Calculated properties

PET-OMAD-S (machine-learned potential) predicts that ordered Cd0.5Zn0.5SiO3 in R3, rhombohedral has a V/N of 9.8 Å³/atom.